DFT results

## GeZrO4 in #31
r²SCAN results
electron band mass: 0.42 m_e

## Mg3Mn4O7 in Immm, -3.6% biaxial strain in the (100) plane, other dimensions held
PET-OMat-S (machine-learned potential) results
strain energy per atom: 31.99 meV atom⁻¹
⟨σ∥⟩ (tension positive): -14.28 GPa